Relaxed structures from a DFT study of NH2 adsorbed on Rh(111) precovered with 1.9 (MeCp) per nm²

They can include metastable forms and reference structures, such as a clean host or a free molecule. Learned potentials proposed many of the starting structures, and made any amorphous part.

A slab (C18H23NRh100), relaxed in rev-vdW-DF2 with the first 50 atoms held:
142
Lattice="13.4753 0 0 -6.7377 11.67 0 0 0 25" pbc="T T F"
Rh 0 1.556 6
Rh 2.695 1.556 6
Rh 5.39 1.556 6
Rh 8.085 1.556 6
Rh 10.78 1.556 6
Rh -1.347 3.89 6
Rh 1.348 3.89 6
Rh 4.043 3.89 6
Rh 6.738 3.89 6
Rh 9.433 3.89 6
Rh -2.695 6.224 6
Rh 0 6.224 6
Rh 2.695 6.224 6
Rh 5.39 6.224 6
Rh 8.085 6.224 6
Rh -4.043 8.558 6
Rh -1.347 8.558 6
Rh 1.348 8.558 6
Rh 4.043 8.558 6
Rh 6.738 8.558 6
Rh -5.39 10.892 6
Rh -2.695 10.892 6
Rh 0 10.892 6
Rh 2.695 10.892 6
Rh 5.39 10.892 6
Rh 1.348 0.778 8.2
Rh 4.043 0.778 8.2
Rh 6.738 0.778 8.2
Rh 9.433 0.778 8.2
Rh 12.128 0.778 8.2
Rh 0 3.112 8.2
Rh 2.695 3.112 8.2
Rh 5.39 3.112 8.2
Rh 8.085 3.112 8.2
Rh 10.78 3.112 8.2
Rh -1.347 5.446 8.2
Rh 1.348 5.446 8.2
Rh 4.043 5.446 8.2
Rh 6.738 5.446 8.2
Rh 9.433 5.446 8.2
Rh -2.695 7.78 8.2
Rh 0 7.78 8.2
Rh 2.695 7.78 8.2
Rh 5.39 7.78 8.2
Rh 8.085 7.78 8.2
Rh -4.043 10.114 8.2
Rh -1.347 10.114 8.2
Rh 1.348 10.114 8.2
Rh 4.043 10.114 8.2
Rh 6.738 10.114 8.2
Rh 0.01 0.004 10.348
Rh 8.077 0.005 10.381
Rh 10.776 0.012 10.356
Rh 4.045 2.345 10.374
Rh 6.749 2.318 10.37
Rh 9.429 2.336 10.37
Rh 12.12 2.339 10.358
Rh 1.349 2.354 10.378
Rh 0.004 4.657 10.377
Rh 2.698 4.665 10.373
Rh 5.385 4.653 10.372
Rh 8.103 4.657 10.377
Rh 10.769 4.675 10.382
Rh -4.042 7.009 10.36
Rh -1.339 7.009 10.383
Rh 1.355 6.995 10.359
Rh 4.036 6.999 10.372
Rh 6.737 6.999 10.359
Rh -2.697 9.332 10.374
Rh -0.008 9.324 10.386
Rh 2.709 9.332 10.381
Rh 5.392 9.332 10.356
Rh 8.078 9.325 10.395
Rh -4.027 11.667 10.378
Rh -1.359 11.66 10.371
Rh 2.694 1.538 12.505
Rh 5.389 1.549 12.512
Rh -0.01 1.557 12.511
Rh -1.336 3.9 12.511
Rh 6.724 3.885 12.501
Rh -2.699 6.212 12.515
Rh -0.009 6.236 12.511
Rh 5.42 6.185 12.474
Rh 8.088 6.229 12.515
Rh 1.373 8.552 12.516
Rh -5.419 10.92 12.509
Rh 0.01 10.902 12.507
Rh 2.691 10.871 12.508
Rh 5.399 10.95 12.494
Rh 10.786 1.551 12.586
Rh 2.7 6.232 12.59
Rh -4.074 8.552 12.584
Rh 4.054 8.585 12.625
Rh 6.713 8.566 12.634
Rh 8.079 1.55 12.718
Rh 1.328 3.888 12.731
Rh 4.046 3.875 12.717
Rh 9.435 3.911 12.735
Rh -1.338 8.546 12.725
Rh -2.697 10.9 12.713
N 5.378 8.531 14.218
C 10.33 1.789 14.629
C 2.745 5.719 14.632
C -3.645 8.842 14.628
C 8.953 1.249 14.699
C 10.19 3.257 14.707
C 3.369 3.429 14.745
C 3.883 4.772 14.701
C 1.529 4.887 14.705
C -2.312 8.214 14.698
C -3.407 10.301 14.696
C -1.989 10.539 14.745
C 8.025 2.346 14.75
C 1.884 3.492 14.787
C 8.796 3.615 14.792
H 5.378 7.693 14.808
C -1.29 9.228 14.784
H 5.382 9.366 14.811
H 8.743 0.246 15.076
H 10.993 3.9 15.076
H 4.862 5.059 15.089
H 0.575 5.28 15.068
H -2.168 7.193 15.062
H -4.161 10.994 15.073
H 11.143 1.287 15.167
H 1.277 1.448 15.185
H 7.018 2.282 15.169
H 3.91 2.578 15.165
H 7.29 5.124 15.184
H 2.787 6.674 15.168
H -4.493 8.399 15.162
H 0.777 9.748 15.189
H -1.53 11.437 15.166
H 0.002 2.66 15.441
H 8.964 5.672 15.432
H 0.388 8.031 15.432
C 1.08 2.471 15.546
C 8.285 4.814 15.545
C -0.002 9.053 15.543
H 1.339 2.513 16.621
H 8.203 4.573 16.622
H -0.173 9.246 16.62

A slab (C18H23NRh100), relaxed in rev-vdW-DF2 with the first 50 atoms held:
142
Lattice="13.4753 0 0 -6.7377 11.67 0 0 0 25" pbc="T T F"
Rh 0 1.556 6
Rh 2.695 1.556 6
Rh 5.39 1.556 6
Rh 8.085 1.556 6
Rh 10.78 1.556 6
Rh -1.347 3.89 6
Rh 1.348 3.89 6
Rh 4.043 3.89 6
Rh 6.738 3.89 6
Rh 9.433 3.89 6
Rh -2.695 6.224 6
Rh 0 6.224 6
Rh 2.695 6.224 6
Rh 5.39 6.224 6
Rh 8.085 6.224 6
Rh -4.043 8.558 6
Rh -1.347 8.558 6
Rh 1.348 8.558 6
Rh 4.043 8.558 6
Rh 6.738 8.558 6
Rh -5.39 10.892 6
Rh -2.695 10.892 6
Rh 0 10.892 6
Rh 2.695 10.892 6
Rh 5.39 10.892 6
Rh 1.348 0.778 8.2
Rh 4.043 0.778 8.2
Rh 6.738 0.778 8.2
Rh 9.433 0.778 8.2
Rh 12.128 0.778 8.2
Rh 0 3.112 8.2
Rh 2.695 3.112 8.2
Rh 5.39 3.112 8.2
Rh 8.085 3.112 8.2
Rh 10.78 3.112 8.2
Rh -1.347 5.446 8.2
Rh 1.348 5.446 8.2
Rh 4.043 5.446 8.2
Rh 6.738 5.446 8.2
Rh 9.433 5.446 8.2
Rh -2.695 7.78 8.2
Rh 0 7.78 8.2
Rh 2.695 7.78 8.2
Rh 5.39 7.78 8.2
Rh 8.085 7.78 8.2
Rh -4.043 10.114 8.2
Rh -1.347 10.114 8.2
Rh 1.348 10.114 8.2
Rh 4.043 10.114 8.2
Rh 6.738 10.114 8.2
Rh 0.013 0.001 10.35
Rh 8.08 0.002 10.373
Rh 10.776 0.013 10.362
Rh 1.35 2.349 10.373
Rh 4.044 2.345 10.37
Rh 6.754 2.315 10.373
Rh 9.432 2.331 10.374
Rh 12.117 2.331 10.364
Rh 0.009 4.656 10.378
Rh 2.697 4.665 10.377
Rh 5.384 4.656 10.363
Rh 8.096 4.661 10.365
Rh 10.776 4.67 10.366
Rh -4.046 7.019 10.376
Rh -1.347 7.007 10.369
Rh 1.356 6.994 10.362
Rh 4.036 7 10.372
Rh 6.736 6.999 10.361
Rh -2.699 9.333 10.378
Rh 0.002 9.33 10.373
Rh 2.712 9.333 10.388
Rh 5.394 9.332 10.356
Rh 8.085 9.32 10.408
Rh -4.031 11.666 10.372
Rh -1.358 11.664 10.367
Rh 2.688 1.546 12.503
Rh 5.392 1.549 12.505
Rh 0 1.553 12.513
Rh -1.337 3.896 12.502
Rh 6.731 3.89 12.498
Rh -2.703 6.202 12.504
Rh -0.016 6.244 12.503
Rh 5.413 6.185 12.476
Rh 8.08 6.213 12.522
Rh 1.364 8.556 12.525
Rh -5.417 10.911 12.509
Rh 0.008 10.9 12.507
Rh 2.689 10.87 12.507
Rh 5.408 10.944 12.488
Rh 9.423 3.902 12.633
Rh 2.684 6.232 12.609
Rh -1.339 8.549 12.614
Rh 4.051 8.583 12.627
Rh 6.702 8.555 12.616
Rh 8.071 1.553 12.736
Rh 10.797 1.558 12.681
Rh 1.325 3.9 12.742
Rh 4.051 3.88 12.694
Rh -4.061 8.544 12.737
Rh -2.692 10.909 12.686
N 5.375 8.522 14.219
C 2.708 5.651 14.644
C -1.835 8.88 14.645
C 8.768 0.987 14.733
C 10.243 1.022 14.707
C 10.649 2.401 14.686
C 9.445 3.261 14.654
C 3.45 3.394 14.721
C 3.891 4.764 14.685
C -4.148 9.389 14.747
C -2 10.35 14.68
C -3.404 10.663 14.716
C 8.279 2.342 14.761
C 1.974 3.398 14.752
C 1.519 4.765 14.761
H 5.369 7.684 14.81
C -3.201 8.304 14.761
H 5.383 9.356 14.815
H -2.794 6.195 15.044
H -0.086 6.195 15.031
H -1.214 11.014 15.045
H 8.219 0.135 15.14
H 10.853 0.204 15.092
H 4.035 2.566 15.123
H 11.614 2.754 15.053
H 6.65 3.723 15.093
H 4.859 5.102 15.06
H -3.827 11.59 15.108
H 1.4 2.567 15.168
H 9.432 4.188 15.24
H 2.716 6.596 15.201
H -1.017 8.424 15.218
H -5.156 9.312 15.158
H 6.242 2.014 15.406
H -0.535 4.514 15.408
H 8.998 6.675 15.393
C 7.038 2.768 15.49
C 0.282 5.246 15.464
C -3.428 6.998 15.466
H 0.514 5.436 16.53
H -3.16 7.103 16.536
H 7.271 2.918 16.562

A slab (C18H23NRh100), relaxed in rev-vdW-DF2 with the first 50 atoms held:
142
Lattice="13.4753 0 0 -6.7377 11.67 0 0 0 25" pbc="T T F"
Rh 0 1.556 6
Rh 2.695 1.556 6
Rh 5.39 1.556 6
Rh 8.085 1.556 6
Rh 10.78 1.556 6
Rh -1.347 3.89 6
Rh 1.348 3.89 6
Rh 4.043 3.89 6
Rh 6.738 3.89 6
Rh 9.433 3.89 6
Rh -2.695 6.224 6
Rh 0 6.224 6
Rh 2.695 6.224 6
Rh 5.39 6.224 6
Rh 8.085 6.224 6
Rh -4.043 8.558 6
Rh -1.347 8.558 6
Rh 1.348 8.558 6
Rh 4.043 8.558 6
Rh 6.738 8.558 6
Rh -5.39 10.892 6
Rh -2.695 10.892 6
Rh 0 10.892 6
Rh 2.695 10.892 6
Rh 5.39 10.892 6
Rh 1.348 0.778 8.2
Rh 4.043 0.778 8.2
Rh 6.738 0.778 8.2
Rh 9.433 0.778 8.2
Rh 12.128 0.778 8.2
Rh 0 3.112 8.2
Rh 2.695 3.112 8.2
Rh 5.39 3.112 8.2
Rh 8.085 3.112 8.2
Rh 10.78 3.112 8.2
Rh -1.347 5.446 8.2
Rh 1.348 5.446 8.2
Rh 4.043 5.446 8.2
Rh 6.738 5.446 8.2
Rh 9.433 5.446 8.2
Rh -2.695 7.78 8.2
Rh 0 7.78 8.2
Rh 2.695 7.78 8.2
Rh 5.39 7.78 8.2
Rh 8.085 7.78 8.2
Rh -4.043 10.114 8.2
Rh -1.347 10.114 8.2
Rh 1.348 10.114 8.2
Rh 4.043 10.114 8.2
Rh 6.738 10.114 8.2
Rh 10.772 0.002 10.348
Rh 0.006 0.012 10.356
Rh 2.702 0.004 10.38
Rh 8.073 -0.001 10.381
Rh -1.339 2.339 10.356
Rh 1.351 2.334 10.371
Rh 4.031 2.319 10.368
Rh 6.736 2.343 10.37
Rh 9.431 2.347 10.373
Rh 0.012 4.673 10.378
Rh 2.679 4.66 10.378
Rh 5.393 4.655 10.361
Rh 8.087 4.665 10.376
Rh 10.771 4.656 10.388
Rh -1.355 7.011 10.38
Rh 1.348 7.01 10.359
Rh 4.043 7.001 10.36
Rh 6.745 6.999 10.371
Rh 9.425 6.994 10.365
Rh -2.685 9.32 10.382
Rh 0.003 9.334 10.375
Rh 2.704 9.326 10.395
Rh 5.393 9.333 10.357
Rh 8.073 9.332 10.387
Rh -1.334 11.659 10.368
Rh 5.384 1.546 12.506
Rh 8.09 1.545 12.508
Rh 10.79 1.562 12.514
Rh -1.358 3.898 12.507
Rh 4.05 3.886 12.495
Rh -2.688 6.239 12.51
Rh 0.002 6.213 12.511
Rh 2.69 6.232 12.517
Rh 5.358 6.187 12.472
Rh -4.068 8.55 12.524
Rh -5.391 10.872 12.51
Rh -2.709 10.898 12.504
Rh 2.726 10.923 12.51
Rh 5.383 10.952 12.498
Rh -0.009 1.553 12.594
Rh 8.093 6.226 12.616
Rh 1.376 8.552 12.58
Rh 4.068 8.569 12.634
Rh 6.727 8.579 12.624
Rh 2.699 1.549 12.712
Rh 1.346 3.913 12.736
Rh 6.714 3.88 12.685
Rh 9.446 3.894 12.743
Rh -1.357 8.554 12.743
Rh 0.006 10.906 12.702
N 5.403 8.527 14.217
C 0.459 1.799 14.633
C 8.067 5.615 14.648
C 0.953 8.85 14.624
C 1.831 1.247 14.698
C 2.77 2.335 14.743
C 0.614 3.265 14.71
C 8.732 3.339 14.742
C 7.257 3.378 14.711
C 6.859 4.761 14.68
C -0.393 8.25 14.711
C 0.747 10.314 14.681
C -0.664 10.583 14.741
C 2.01 3.612 14.787
C 9.228 4.691 14.768
H 5.406 7.69 14.808
C -1.391 9.289 14.794
H 5.4 9.363 14.81
H 5.895 5.122 15.046
H 1.521 10.996 15.041
H 2.035 0.242 15.074
H 6.646 2.564 15.106
H -0.177 3.916 15.088
H -2.532 5.99 15.052
H -0.548 7.239 15.094
H -0.358 1.304 15.171
H 3.777 2.262 15.163
H 9.283 2.489 15.151
H 3.524 5.112 15.181
H 8.079 6.554 15.219
H 1.794 8.395 15.161
H -3.418 9.919 15.22
H -1.101 11.492 15.162
H 1.854 5.667 15.434
H -3.138 8.18 15.437
H -2.262 4.288 15.506
C 2.529 4.805 15.542
C 10.472 5.099 15.504
C -2.682 9.172 15.559
H 2.613 4.56 16.618
H 10.219 5.347 16.553
H -2.494 9.339 16.637

A slab (C18H23NRh100), relaxed in rev-vdW-DF2 with the first 50 atoms held:
142
Lattice="13.4753 0 0 -6.7377 11.67 0 0 0 25" pbc="T T F"
Rh 0 1.556 6
Rh 2.695 1.556 6
Rh 5.39 1.556 6
Rh 8.085 1.556 6
Rh 10.78 1.556 6
Rh -1.347 3.89 6
Rh 1.348 3.89 6
Rh 4.043 3.89 6
Rh 6.738 3.89 6
Rh 9.433 3.89 6
Rh -2.695 6.224 6
Rh 0 6.224 6
Rh 2.695 6.224 6
Rh 5.39 6.224 6
Rh 8.085 6.224 6
Rh -4.043 8.558 6
Rh -1.347 8.558 6
Rh 1.348 8.558 6
Rh 4.043 8.558 6
Rh 6.738 8.558 6
Rh -5.39 10.892 6
Rh -2.695 10.892 6
Rh 0 10.892 6
Rh 2.695 10.892 6
Rh 5.39 10.892 6
Rh 1.348 0.778 8.2
Rh 4.043 0.778 8.2
Rh 6.738 0.778 8.2
Rh 9.433 0.778 8.2
Rh 12.128 0.778 8.2
Rh 0 3.112 8.2
Rh 2.695 3.112 8.2
Rh 5.39 3.112 8.2
Rh 8.085 3.112 8.2
Rh 10.78 3.112 8.2
Rh -1.347 5.446 8.2
Rh 1.348 5.446 8.2
Rh 4.043 5.446 8.2
Rh 6.738 5.446 8.2
Rh 9.433 5.446 8.2
Rh -2.695 7.78 8.2
Rh 0 7.78 8.2
Rh 2.695 7.78 8.2
Rh 5.39 7.78 8.2
Rh 8.085 7.78 8.2
Rh -4.043 10.114 8.2
Rh -1.347 10.114 8.2
Rh 1.348 10.114 8.2
Rh 4.043 10.114 8.2
Rh 6.738 10.114 8.2
Rh 10.771 0.002 10.345
Rh 0.008 0.013 10.357
Rh 2.702 0.012 10.383
Rh -1.339 2.337 10.357
Rh 1.351 2.335 10.374
Rh 4.032 2.321 10.373
Rh 6.736 2.343 10.374
Rh 9.43 2.353 10.38
Rh 5.395 4.649 10.37
Rh 0.012 4.676 10.376
Rh 2.686 4.663 10.376
Rh 8.086 4.663 10.371
Rh 10.776 4.66 10.381
Rh -1.355 7.009 10.376
Rh 1.348 7.014 10.369
Rh 4.042 7 10.359
Rh 6.744 6.998 10.367
Rh 9.425 6.994 10.357
Rh -2.694 9.324 10.374
Rh 0.005 9.331 10.38
Rh 2.692 9.315 10.415
Rh 5.39 9.334 10.355
Rh 8.069 9.332 10.381
Rh -1.341 11.663 10.361
Rh 1.341 11.664 10.369
Rh 5.385 1.534 12.516
Rh 8.081 1.528 12.509
Rh 10.788 1.557 12.51
Rh -1.362 3.901 12.506
Rh 4.052 3.883 12.505
Rh -2.694 6.231 12.507
Rh 0.004 6.219 12.505
Rh 2.7 6.236 12.518
Rh 5.359 6.181 12.474
Rh -4.069 8.551 12.519
Rh -5.397 10.873 12.506
Rh -2.708 10.896 12.506
Rh 2.721 10.916 12.508
Rh 5.384 10.953 12.497
Rh -0.006 1.55 12.615
Rh 8.08 6.229 12.584
Rh 4.084 8.564 12.618
Rh 6.73 8.579 12.615
Rh 0.005 10.903 12.622
Rh 2.694 1.539 12.746
Rh 1.342 3.914 12.686
Rh 6.727 3.869 12.712
Rh 9.445 3.884 12.731
Rh -1.377 8.554 12.685
Rh 1.378 8.567 12.746
N 5.421 8.523 14.213
C 0.497 1.871 14.647
C 8.037 5.715 14.628
C -0.037 10.283 14.647
C 2.8 2.427 14.748
C 0.633 3.343 14.681
C 7.382 3.435 14.741
C 2.029 3.686 14.717
C 6.887 4.785 14.693
C 9.242 4.867 14.706
C -0.818 8.039 14.712
C 0.657 8.017 14.748
C -1.235 9.416 14.678
C 1.875 1.321 14.769
C 8.867 3.478 14.788
H 5.432 7.685 14.804
C 1.137 9.375 14.774
H 5.425 9.359 14.806
H -0.169 3.996 15.033
H -2.204 9.763 15.04
H 2.431 4.623 15.108
H 5.906 5.086 15.069
H 10.196 5.248 15.079
H -1.423 7.218 15.101
H 2.82 10.712 15.094
H -5.183 10.864 15.085
H -0.313 1.39 15.212
H 9.402 1.423 15.213
H 3.808 2.373 15.164
H 6.829 2.591 15.161
H 8.009 6.673 15.16
H 1.215 7.176 15.165
H -0.038 11.219 15.221
H 10.731 2.588 15.423
C 2.129 0.038 15.508
C 9.648 2.443 15.55
C 2.357 9.809 15.534
H -3.543 11.44 15.482
H 3.117 9.017 15.552
H 1.824 0.157 16.565
H 9.411 2.515 16.629
H 2.07 10.053 16.574

A slab (C18H21Rh100), relaxed in rev-vdW-DF2 with the first 50 atoms held:
139
Lattice="13.4753 0 0 -6.7377 11.67 0 0 0 25" pbc="T T F"
Rh 0 1.556 6
Rh 2.695 1.556 6
Rh 5.39 1.556 6
Rh 8.085 1.556 6
Rh 10.78 1.556 6
Rh -1.347 3.89 6
Rh 1.348 3.89 6
Rh 4.043 3.89 6
Rh 6.738 3.89 6
Rh 9.433 3.89 6
Rh -2.695 6.224 6
Rh 0 6.224 6
Rh 2.695 6.224 6
Rh 5.39 6.224 6
Rh 8.085 6.224 6
Rh -4.043 8.558 6
Rh -1.347 8.558 6
Rh 1.348 8.558 6
Rh 4.043 8.558 6
Rh 6.738 8.558 6
Rh -5.39 10.892 6
Rh -2.695 10.892 6
Rh 0 10.892 6
Rh 2.695 10.892 6
Rh 5.39 10.892 6
Rh 1.348 0.778 8.2
Rh 4.043 0.778 8.2
Rh 6.738 0.778 8.2
Rh 9.433 0.778 8.2
Rh 12.128 0.778 8.2
Rh 0 3.112 8.2
Rh 2.695 3.112 8.2
Rh 5.39 3.112 8.2
Rh 8.085 3.112 8.2
Rh 10.78 3.112 8.2
Rh -1.347 5.446 8.2
Rh 1.348 5.446 8.2
Rh 4.043 5.446 8.2
Rh 6.738 5.446 8.2
Rh 9.433 5.446 8.2
Rh -2.695 7.78 8.2
Rh 0 7.78 8.2
Rh 2.695 7.78 8.2
Rh 5.39 7.78 8.2
Rh 8.085 7.78 8.2
Rh -4.043 10.114 8.2
Rh -1.347 10.114 8.2
Rh 1.348 10.114 8.2
Rh 4.043 10.114 8.2
Rh 6.738 10.114 8.2
Rh 0.008 0.004 10.355
Rh 2.712 0.003 10.381
Rh 8.074 0.012 10.383
Rh 10.778 0.011 10.362
Rh 4.045 2.346 10.375
Rh 6.748 2.325 10.373
Rh 9.43 2.335 10.372
Rh 12.121 2.336 10.36
Rh 1.348 2.353 10.381
Rh 0.003 4.655 10.378
Rh 2.697 4.666 10.373
Rh 5.385 4.654 10.385
Rh 8.103 4.657 10.378
Rh 10.769 4.673 10.383
Rh -4.036 7.007 10.36
Rh -1.34 7.009 10.384
Rh 1.349 6.994 10.358
Rh 4.034 6.993 10.363
Rh 6.737 6.992 10.355
Rh -5.378 9.332 10.361
Rh -2.692 9.336 10.372
Rh -0.017 9.327 10.38
Rh 2.689 9.341 10.352
Rh 5.391 9.335 10.356
Rh -1.36 11.666 10.374
Rh -0.013 1.544 12.514
Rh 2.695 1.54 12.507
Rh 5.389 1.557 12.514
Rh -1.335 3.894 12.513
Rh 6.724 3.897 12.506
Rh -2.699 6.211 12.516
Rh -0.01 6.234 12.511
Rh 5.417 6.246 12.509
Rh 8.081 6.237 12.514
Rh 1.361 8.555 12.511
Rh 4.046 8.57 12.524
Rh 6.727 8.557 12.522
Rh -5.422 10.905 12.507
Rh 0.01 10.902 12.508
Rh 2.695 10.857 12.508
Rh 5.396 10.883 12.521
Rh 10.791 1.538 12.583
Rh 2.705 6.246 12.588
Rh -4.067 8.555 12.588
Rh 8.079 1.55 12.714
Rh 1.33 3.886 12.73
Rh 4.048 3.889 12.712
Rh 9.438 3.907 12.732
Rh -1.34 8.545 12.726
Rh -2.698 10.9 12.714
C 10.335 1.773 14.627
C 2.734 5.728 14.63
C -3.631 8.835 14.63
C 8.956 1.24 14.696
C 8.033 2.341 14.749
C 10.201 3.241 14.703
C 3.382 3.448 14.746
C 3.881 4.795 14.698
C 1.526 4.886 14.703
C -2.294 8.216 14.703
C -3.402 10.296 14.698
C -1.987 10.543 14.747
C 1.896 3.495 14.788
C 8.809 3.607 14.791
C -1.28 9.236 14.787
H 8.742 0.237 15.071
H 11.008 3.88 15.071
H 4.857 5.105 15.076
H 0.57 5.269 15.069
H -2.143 7.197 15.069
H -4.162 10.983 15.075
H 11.145 1.264 15.161
H 1.313 1.443 15.186
H 7.026 2.281 15.169
H 3.932 2.602 15.165
H 7.314 5.128 15.189
H 2.775 6.685 15.163
H -4.478 8.388 15.163
H 0.787 9.767 15.183
H -1.533 11.444 15.167
H 0.022 2.639 15.436
H 8.991 5.66 15.437
H 0.406 8.048 15.43
C 1.103 2.464 15.544
C 8.306 4.807 15.546
C 0.012 9.069 15.541
H 1.357 2.511 16.62
H 8.222 4.564 16.622
H -0.154 9.263 16.617
